First-principles data

## Mo6 Nb2 W3 [C2/m]
r²SCAN results
electrons per atom (filled shells, Nb 4d): 4.2
band centre from the Fermi level (filled shells, Nb 4d): -2.31 eV
electrons per atom (filled shells, W 5d): 4.9
band centre from the Fermi level (filled shells, W 5d): -2.78 eV
electrons per atom (filled shells, Mo 4d): 5.2
band centre from the Fermi level (filled shells, Mo 4d): -2.81 eV

## Ba3TeO6 [R-3]
r²SCAN results
electrons per atom (filled shells, O 2p): 5.2
band centre from the valence band top (filled shells, O 2p): -1.61 eV

## Co1 Cs2 Fe1 S4 [Fddd]
r2SCAN+rVV10 results
electrons per atom (filled shells, Cs 5p): 6.0
band centre from the Fermi level (filled shells, Cs 5p): -8.46 eV
electrons per atom (filled shells, Co 3d): 7.4
band centre from the Fermi level (filled shells, Co 3d): -3.35 eV
electrons per atom (filled shells, Fe 3d): 6.2
band centre from the Fermi level (filled shells, Fe 3d): -3.99 eV

## Co2 Ni3 Ti4 [C2/m]
r²SCAN results
electrons per atom (filled shells, Ti 3d): 3.0
band centre from the Fermi level (filled shells, Ti 3d): -2.22 eV
electrons per atom (filled shells, Co 3d): 7.8
band centre from the Fermi level (filled shells, Co 3d): -2.49 eV
electrons per atom (filled shells, Ni 3d): 8.8
band centre from the Fermi level (filled shells, Ni 3d): -2.34 eV

## Cs3 Np1 Pb2 S6 [C2/m]
r2SCAN+rVV10 results
electrons per atom (filled shells, Np 5f): 3.9
band centre from the valence band top (filled shells, Np 5f): -1.01 eV
electrons per atom (filled shells, S 3p): 4.7
band centre from the valence band top (filled shells, S 3p): -1.86 eV

## Br8 Ca1 Na6 [Fm-3m]
r2SCAN+rVV10 results
electrons per atom (filled shells, Br 4p): 5.7
band centre from the valence band top (filled shells, Br 4p): -0.91 eV

## Bi1 Sb1 Sc2 Zr2 [I4mm]
r²SCAN results
electrons per atom (filled shells, Sc 3d): 1.9
band centre from the Fermi level (filled shells, Sc 3d): -1.63 eV
electrons per atom (filled shells, Zr 4d): 3.2
band centre from the Fermi level (filled shells, Zr 4d): -1.53 eV
electrons per atom (filled shells, Bi 6s): 1.6
band centre from the Fermi level (filled shells, Bi 6s): -11.69 eV

## C1 Ru2 Y2 Zn2 [C2/m]
r²SCAN results
electrons per atom (filled shells, C 2p): 3.1
band centre from the Fermi level (filled shells, C 2p): -4.51 eV

## C4 Sc1 Ta1 Zr2 [P2/m]
r²SCAN results
electrons per atom (filled shells, Sc 3d): 1.8
electrons per atom (filled shells, Zr 4d): 2.8
electrons per atom (filled shells, Ta 5d): 3.5
electrons per atom (filled shells, C 2p): 3.3
band centre from the Fermi level (filled shells, C 2p): -2.72 eV

## Ag1 La2 Mg4 Ni1 [Amm2]
r²SCAN results
electrons per atom (filled shells, Ag 4d): 9.8
band centre from the Fermi level (filled shells, Ag 4d): -5.58 eV

## Fe4 Ge2 Tm1 [Pnnm]
r²SCAN results
electrons per atom (filled shells, Ge 4p): 3.3
band centre from the Fermi level (filled shells, Ge 4p): -3.57 eV

## La3Mg2 [I4/mmm]
r²SCAN results
electrons per atom (filled shells, La 5d): 2.6
band centre from the Fermi level (filled shells, La 5d): -1.03 eV
electrons per atom (filled shells, La 4f): 0.1
band centre from the Fermi level (filled shells, La 4f): -0.61 eV